{"compound": "the gas-phase dissociation Bi(OMe)2 → Bi(OMe) + OCH3", "method": "B2GP-PLYP-D3(BJ)//ωB97X-D3(BJ)", "remark": "not checked against measurements", "BDE(0 K) [eV]": 2.24}
{"compound": "gas-phase dissociation Mg(NH2)(OiPr) → Mg(NH2) + OiPr", "method": "PBE0-D3(BJ)//ωB97X-D3(BJ)", "remark": "not checked against measurements", "BDE(0 K) [eV]": 3.89}
{"compound": "the gas-phase dissociation SiF(NMe2) → SiF + NMe2", "method": "PBE0-D3(BJ)//ωB97X-D3(BJ)", "remark": "not checked against measurements", "BDE(0 K) [eV]": 4.03}
{"compound": "gas-phase ZrH3Cl fragmenting into ZrH3 and atomic chlorine", "method": "r2SCAN-D4//ωB97X-D3(BJ)", "remark": "not checked against measurements", "BDE(0 K) [eV]": 5.30}